HSE06 (relaxed in HSE06) gives molecular N₂ at an interstitial site in a-Ga-Zn-O (Ga:Zn atomic ratio 2:1) (site beside a cavity, molecular N₂ when q = 0, no metal–N bond at either end, n-type limit with EF at the CBM, vs. N₂ gas) (remark: a learned potential made the glass; not checked against measurements; without dispersion; one site in one model) a charged-state formation energy (q = 0) of 0.63 eV.
HSE06 hybrid DFT gives N_O in amorphous In-Ga-Zn-O (In:Ga:Zn = 10:1:1) (site-averaged, EF at the CBM, relative to ½N₂ and ½O₂) (remark: a learned potential made the glass; not checked against measurements, and a related check on crystals missed; a single hole may be bound too weakly) a charged-state formation energy (q = 0) of 4.65 eV.
optB88-vdW//rev-vdW-DF2 gives Ta((CH3)3CN)(N(CH3)2)2N adsorbed on N-terminated ε-TaN(10-11) (remark: the same calculation in rev-vdW-DF2 missed its lab check) a ΔE_form (ref. Ta(s), CH₄(g), NH₃(g), H₂(g)) of 0.62 eV.
r²SCAN+rVV10//rev-vdW-DF2 gives RuF on the Al-terminated (100) surface of RuAl (remark: the same calculation in rev-vdW-DF2 missed its lab check; some starts fell apart, so it may be short-lived) an energy of formation from Ru(s), HF(g) and H₂(g) of 0.52 eV.
rev-vdW-DF2 predicts that Cu(CH3N(CH3)CH2C(CH3)O)(dmap) adsorbed on Cu(111) (dmap: 1-dimethylamino-2-propoxide) (remark: this method missed its lab check) has a formation energy w.r.t. Cu(s) + CH₄(g) + H₂O(g) + NH₃(g) + H₂(g) of 8.63 eV.
optB88-vdW//rev-vdW-DF2 predicts that Si2 adsorbed on Ni/Si-terminated NiSi(111) (remark: the same calculation in rev-vdW-DF2 missed its lab check; an adsorbate's atoms are at most weakly bonded to each other) has a formation energy relative to SiH₄(g) and H₂(g) of -0.57 eV.
RPBE//rev-vdW-DF2 predicts that SiH₃ on the Si-terminated (110) surface of Mo₃Si (remark: the same calculation in rev-vdW-DF2 missed its lab check) has a formation energy relative to SiH₄(g) and H₂(g) of -0.67 eV.
rev-vdW-DF2 gives B2* on mixed Ru/Si-terminated RuSi(110) (CsCl structure) (remark: this method missed its lab check) a formation energy relative to BH₃(g) and H₂(g) of -0.80 eV.
DD-PBE0 predicts that an interstitial N₂ molecule in amorphous In-Ga-Zn oxide (In:Ga:Zn = 5:1:3) (average over void-adjacent sites, EF = EC, referenced to gas-phase N₂) (remark: a learned potential made the glass; not checked against measurements; without dispersion) has a charged-state formation energy (q = 0) of 1.54 eV.
r²SCAN+rVV10//rev-vdW-DF2 gives CH2NH2 adsorbed on Si-terminated C49-TiSi2(021) (axes a < c < b) (remark: the same calculation in rev-vdW-DF2 missed its lab check) a formation energy w.r.t. CH₄(g) + NH₃(g) + H₂(g) of 0.00 eV.
optB88-vdW//rev-vdW-DF2 gives Ta(CH₃CH(CH₂)CH₃)Cl₄(ads) on Al₃Ta(110) (Al termination) (remark: the same calculation in rev-vdW-DF2 missed its lab check) a ΔE_form (ref. Ta(s), CH₄(g), HCl(g), H₂(g)) of -2.90 eV.
rev-vdW-DF2 gives RuO(dmpd) adsorbed on Ru(0001) (dmpd: 2,4-dimethylpentadienyl) (remark: this method missed its lab check) a ΔE_form (ref. Ru(s), CH₄(g), H₂O(g), H₂(g)) of 5.21 eV.
r²SCAN+rVV10//rev-vdW-DF2 gives Ni(dmap) adsorbed on Ni(111) (dmap: 1-dimethylamino-2-propoxide) (remark: the same calculation in rev-vdW-DF2 missed its lab check) a formation energy w.r.t. Ni(s) + CH₄(g) + H₂O(g) + NH₃(g) + H₂(g) of 4.16 eV.
RPBE on r²SCAN geometries gives a neutral vacant Ta site in tantalum disilicide (space group P6₂22, No. 180) (remark: not checked against measurements) a formation energy with μ_Ta = E_bulk(Ta) of 2.99 eV.
rev-vdW-DF2 predicts that SiClCH3 adsorbed on Si-terminated ZrSi2(021) (axes c < a < b) (remark: this method missed its lab check) has an E_f (vs. CH₄(g), SiH₄(g), HCl(g), H₂(g)) of -1.53 eV.
HSE06 hybrid DFT predicts that interstitial oxygen in amorphous indium zinc oxide (In:Zn = 1:2) (at a site where it rests at charge 0 as a peroxide ion, with O bonded to Zn at 1.95 Å, Zn at 2.30 Å, In at 2.31 Å, and O bonded to Zn at 1.93 Å, Zn at 2.11 Å, Zn at 2.41 Å, Fermi level at the conduction band minimum, against ½O2) (remark: a learned potential made the glass; not checked against measurements, and a related check on crystals missed; a single hole may be bound too weakly; one site in one model) has a charged-state formation energy (q = -1) of 0.22 eV.